Compound & Symmetry & System & Functional & Strain energy [meV atom⁻¹] & Mean in-plane normal stress in the tension-positive convention [GPa] \\
\hline
Hf$_3$Si$_3$N$_8$ & R3, rhombohedral & under biaxial strain of +1.5% in the (0001) plane & PET-OMAD-S (machine-learned potential) & 3.681 & 3.353 \\